[LDA] ordered Mg0.6Zn0.4O in R-3m: orientationally averaged effective hole mass (harmonic average) = 1.161 m_0
[PBE+D3(BJ)] WMo3S4Se4 in P3m1, [11-20]–[1-100] shear strain: +5.4% (remark: doubtful: the gap is so narrow that the bands may be inverted): orientationally averaged effective hole mass (harmonic average) = 1.159 m_0
[PBE] ordered Ga0.5Al0.5N in Cm, (001)-plane biaxial strain: -1.2%: orientationally averaged effective hole mass (harmonic average) = 0.574 m_0, strain energy = 3.806 meV atom⁻¹, mean in-plane stress σ_∥ (positive = tensile) = -4.490 GPa
[GLLB-SC] Hf3Si3N8 in Pm (remark: doubtful): orientationally averaged effective hole mass (harmonic average) = 2.073 m_0